[r2SCAN+rVV10] orthorhombic KBeH3 (P212121, #19): density = 1.31 g/cm³, cohesive energy = 2.68 eV/atom